DFT results

HSE06+BSE run on MgLa2TiO6 (space group C2/m), +1.2% uniaxial strain along [001] (remark: doubtful) finished: lowest direct exciton binding energy = 0.765 eV, spectral position of the lowest-energy bright exciton = 4.385 eV, n_BSE(589 nm) = 2.281
HSE06+BSE run on LiNbO3-type MgTiO3 (space group R3c) finished: lowest direct exciton binding energy = 0.914 eV, spectral position of the lowest-energy bright exciton = 4.457 eV, n_BSE(589 nm) = 2.299 [observed: MgTiO3 (geikielite (hexagonal), R-3): refractive index = 2.19 (mean index)]
HSE06+BSE run on r-BN finished: lowest direct exciton binding energy = 0.829 eV, spectral position of the lowest-energy bright exciton = 5.188 eV, n_BSE(589 nm) = 2.194 [observed: BN (hBN, P63/mmc): exciton binding energy = 149 meV (single crystal, optical absorption and cathodoluminescence); BN (zincblende, F-43m): refractive index = 2.117 (visible range)]
HSE06+BSE run on SrSO4 (space group I41/amd), on the lattice of CaSO4 finished: lowest direct exciton binding energy = 1.174 eV, n_BSE(589 nm) = 1.730 [observed: unstrained SrSO4 (celestite, Pnma): refractive index = 1.62 (at 589 nm, single value)]
HSE06+BSE run on β-SrCN2 (space group R-3m), +1.8% shear strain between [11-20] and [0001] finished: lowest direct exciton binding energy = 1.332 eV, n_BSE(589 nm) = 1.925
HSE06+BSE run on BaCaSe2 (space group P6_3/mmc) finished: lowest direct exciton binding energy = 0.432 eV, n_BSE(589 nm) = 2.591
HSE06+BSE run on Sr2ZnO3 (space group Immm) finished: lowest direct exciton binding energy = 0.495 eV, n_BSE(589 nm) = 2.135
HSE06+BSE run on XeF2 (space group I4/mmm) finished: lowest direct exciton binding energy = 3.503 eV, spectral position of the lowest-energy bright exciton = 2.756 eV
HSE06+BSE run on MgCN2 (space group P6_3/mmc), -3.6% uniaxial strain along [1-100] finished: lowest direct exciton binding energy = 1.167 eV, n_BSE(589 nm) = 1.933
G0W0+BSE run on NaAgF6 (space group R-3), +1% uniaxial strain along [1-100] finished: lowest direct exciton binding energy = 3.804 eV
HSE06+BSE run on InCl2Br (space group C2/m), +1.5% shear strain between [010] and [001] finished: lowest direct exciton binding energy = 1.292 eV, spectral position of the lowest-energy bright exciton = 3.455 eV, n_BSE(589 nm) = 2.013
G0W0+BSE run on MgSnF6 (space group R-3) finished: lowest direct exciton binding energy = 2.649 eV, spectral position of the lowest-energy bright exciton = 7.777 eV, n_BSE(589 nm) = 1.379
HSE06+BSE run on argyrodite Li6PO5Cl finished: lowest direct exciton binding energy = 0.989 eV, spectral position of the lowest-energy bright exciton = 6.203 eV, n_BSE(589 nm) = 1.730
HSE06+BSE run on BaHBrCl (space group Pm) finished: lowest direct exciton binding energy = 0.724 eV, n_BSE(589 nm) = 1.942
HSE06+BSE run on NaGaSnO4 (space group I-4), on the lattice of NaGaGeO4 finished: lowest direct exciton binding energy = 0.654 eV, spectral position of the lowest-energy bright exciton = 3.487 eV, n_BSE(589 nm) = 1.908
HSE06+BSE run on MgAl2O4 (space group Cmcm) finished: lowest direct exciton binding energy = 0.634 eV, spectral position of the lowest-energy bright exciton = 6.492 eV, n_BSE(589 nm) = 1.758 [observed: MgAl2O4 (spinel, Fd-3m): refractive index = 1.715 (single crystal, at 589 nm, pale pink gem)]
HSE06+BSE run on La2Br4ICl (space group Amm2) (remark: doubtful) finished: lowest direct exciton binding energy = 0.949 eV, spectral position of the lowest-energy bright exciton = 2.949 eV
G0W0+BSE run on C4O6 (space group P2_1/c) finished: lowest direct exciton binding energy = 1.810 eV, spectral position of the lowest-energy bright exciton = 4.890 eV, n_BSE(589 nm) = 1.643
HSE06+BSE run on SrO2 (space group Pna2_1) finished: lowest direct exciton binding energy = 2.971 eV, spectral position of the lowest-energy bright exciton = 4.638 eV
HSE06+BSE run on AlNO4 (space group P21) finished: lowest direct exciton binding energy = 1.908 eV, spectral position of the lowest-energy bright exciton = 6.494 eV, n_BSE(589 nm) = 1.677
HSE06+BSE run on Ca2MgO3 (space group P-3m1) finished: lowest direct exciton binding energy = 0.863 eV, spectral position of the lowest-energy bright exciton = 5.445 eV, n_BSE(589 nm) = 1.948
HSE06+BSE run on CaTaVO6 (space group Cm) finished: lowest direct exciton binding energy = 2.155 eV, spectral position of the lowest-energy bright exciton = 3.257 eV
HSE06+BSE run on thortveitite (Sc2Si2O7) (space group C2/m), +1.2% biaxial strain in the (001) plane finished: lowest direct exciton binding energy = 1.167 eV, spectral position of the lowest-energy bright exciton = 5.719 eV, n_BSE(589 nm) = 1.872 [observed: unstrained Sc2Si2O7 (C2/m): refractive index = 1.754 (at 589 nm, least principal value)]
G0W0+BSE run on Sr2BiSbO6 (space group R-3), at 8 GPa finished: lowest direct exciton binding energy = 0.546 eV, n_BSE(589 nm) = 2.222
HSE06+BSE run on Cs2RbInF6 (space group R-3) finished: lowest direct exciton binding energy = 2.359 eV, spectral position of the lowest-energy bright exciton = 5.816 eV, n_BSE(589 nm) = 1.540
HSE06+BSE run on InBr2Cl (space group P1) finished: lowest direct exciton binding energy = 0.973 eV, spectral position of the lowest-energy bright exciton = 3.306 eV, n_BSE(589 nm) = 2.151
HSE06+BSE run on CsNaSeF6 (space group P312), +2% biaxial strain in the (0001) plane, other dimensions held finished: lowest direct exciton binding energy = 2.471 eV, spectral position of the lowest-energy bright exciton = 3.337 eV, n_BSE(589 nm) = 1.617
G0W0+BSE run on LiYSSe (space group R3m) finished: lowest direct exciton binding energy = 0.458 eV, spectral position of the lowest-energy bright exciton = 3.786 eV, n_BSE(589 nm) = 2.613
HSE06+BSE run on FrLi3S2 (space group P-3m1), -2% biaxial strain in the (10-10) plane finished: lowest direct exciton binding energy = 0.911 eV, n_BSE(589 nm) = 2.115
HSE06+BSE run on Ba2GaNbO6 (space group Fm-3m) finished: lowest direct exciton binding energy = 1.014 eV, n_BSE(589 nm) = 2.215
HSE06+BSE run on SrPbF6 (space group R-3), +6.75% shear strain between [1-100] and [11-20] finished: lowest direct exciton binding energy = 3.305 eV, spectral position of the lowest-energy bright exciton = 3.401 eV, n_BSE(589 nm) = 1.530
HSE06+BSE run on PbSbO2Br (space group I4mm) finished: lowest direct exciton binding energy = 0.319 eV, spectral position of the lowest-energy bright exciton = 2.711 eV, n_BSE(589 nm) = 2.841